Computed values

r²SCAN+rVV10 run on HfOF2 in the amorphous phase, top Hf atom (originally bonded to 6 F) carrying 2 H (the surface has 2 F fewer), 1.39 nm² cell (remark: one site of one small amorphous model) finished: atoms-in-molecules (AIM) Bader charge of Hf = 2.73 e, Σq_Bader over the ligands = -1.15 e, outward relaxation of the Hf atom = -0.22 Å, shortest surface bond of the Hf atom = 2.03 Å, number of bonds anchoring the hafnium atom to the surface that remain = 3
r²SCAN+rVV10 run on chlorine-terminated m-HfO2(-111) with a Cl surface density of 9.2 nm⁻², top Hf atom (originally bonded to 4 O and 3 Cl) carrying 3 OiPr (the surface has 3 Cl fewer), 1.31 nm² cell (remark: includes the strain of a crowded layer) finished: atoms-in-molecules (AIM) Bader charge of Hf = 2.63 e, Σq_Bader over the ligands = -1.83 e, outward relaxation of the Hf atom = 2.46 Å, shortest surface bond of the Hf atom = 2.10 Å, number of bonds anchoring the hafnium atom to the surface that remain = 3
r²SCAN run on ferroelectric LiNbO3, Hf dopant on a Nb site finished: Bader charge of the Hf atom in charge state +1 = 2.72 e
r²SCAN+rVV10 run on HfF4(100) surface, top Hf atom (originally bonded to 6 F) carrying 3 NH2 (the surface has 3 F fewer), 1.52 nm² cell finished: atoms-in-molecules (AIM) Bader charge of Hf = 2.73 e, Σq_Bader over the ligands = -1.68 e, outward relaxation of the Hf atom = 0.04 Å, shortest surface bond of the Hf atom = 2.07 Å, number of bonds anchoring the hafnium atom to the surface that remain = 3